DFT results

crystal; space group; functional; result
SrGa2PaI8; P2/m; r2SCAN+rVV10; "I 5p orbital occupancy per atom 5.3; band center ε_5p − E_VBM of occupied I states -2.56 eV"
Sc6Ni5Ga; Cmmm; r2SCAN; "Sc 3d orbital occupancy per atom 1.9; normalized first moment of the occupied Sc 3d projected density of states about EF -2.11 eV; Ni 3d orbital occupancy per atom 8.9; normalized first moment of the occupied Ni 3d projected density of states about EF -2.04 eV; Ga 4s orbital occupancy per atom 1.3; normalized first moment of the occupied Ga 4s projected density of states about EF -6.83 eV"
La3Ir3Ga; Cmcm; r2SCAN; "La 5d orbital occupancy per atom 2.2; normalized first moment of the occupied La 5d projected density of states about EF -2.46 eV; La 4f orbital occupancy per atom 0.2; normalized first moment of the occupied La 4f projected density of states about EF -2.01 eV; Ir 5d orbital occupancy per atom 8.0; normalized first moment of the occupied Ir 5d projected density of states about EF -2.47 eV"
RbNiNpS4; P21/m; r2SCAN; "Rb 4p orbital occupancy per atom 6.0; band center ε_4p − E_VBM of occupied Rb states -10.57 eV; Ni 3d orbital occupancy per atom 8.5; band center ε_3d − E_VBM of occupied Ni states -2.45 eV; Np 6d orbital occupancy per atom 2.4; Np 5f orbital occupancy per atom 3.9"
La2Ru2Sn; C2/c; r2SCAN; "Sn 5s orbital occupancy per atom 1.3; normalized first moment of the occupied Sn 5s projected density of states about EF -7.83 eV; Sn 5p orbital occupancy per atom 2.7; normalized first moment of the occupied Sn 5p projected density of states about EF -2.65 eV"
LuAg5F8; I-4; r2SCAN; "F 2p orbital occupancy per atom 5.7; band center ε_2p − E_VBM of occupied F states -3.86 eV"
Pd9ZnSb2; P4/mmm; r2SCAN; "Pd 4d orbital occupancy per atom 9.4; normalized first moment of the occupied Pd 4d projected density of states about EF -2.72 eV; Zn 3d orbital occupancy per atom 10; normalized first moment of the occupied Zn 3d projected density of states about EF -6.87 eV; Sb 5s orbital occupancy per atom 1.6; normalized first moment of the occupied Sb 5s projected density of states about EF -9.78 eV"
BiCuCr2O8; I-4m2; r2SCAN+U; "Cr 3d orbital occupancy per atom 3.9; band center ε_3d − E_VBM of occupied Cr states -5.03 eV; O 2p orbital occupancy per atom 4.7; band center ε_2p − E_VBM of occupied O states -3.64 eV"
CePdIn; P-62m; r2SCAN; "Ce 5d orbital occupancy per atom 2.1; normalized first moment of the occupied Ce 5d projected density of states about EF -2.18 eV; Ce 4f orbital occupancy per atom 1.2; normalized first moment of the occupied Ce 4f projected density of states about EF -0.25 eV; Pd 4d orbital occupancy per atom 9.2; normalized first moment of the occupied Pd 4d projected density of states about EF -3.30 eV"
UCo3B2; P6/mmm; r2SCAN; "U 6d orbital occupancy per atom 3.1; normalized first moment of the occupied U 6d projected density of states about EF -3.83 eV; U 5f orbital occupancy per atom 2.9; normalized first moment of the occupied U 5f projected density of states about EF -1.42 eV; Co 3d orbital occupancy per atom 7.8; normalized first moment of the occupied Co 3d projected density of states about EF -2.52 eV"
LiInUCl6; P-31c; r2SCAN+U; "In 5s orbital occupancy per atom 1.9; band center ε_5s − E_VBM of occupied In states -2.06 eV; In 5p orbital occupancy per atom 0.6; U 6d orbital occupancy per atom 2.1; U 5f orbital occupancy per atom 2.7; band center ε_5f − E_VBM of occupied U states -1.16 eV"
Lu3Y5O12; P1; r2SCAN; "O 2p orbital occupancy per atom 4.9; band center ε_2p − E_VBM of occupied O states -1.71 eV"